Computed values

KRbInNaCl6 (space group #216) by DFT-r2SCAN => conduction-band effective mass 0.46 m_0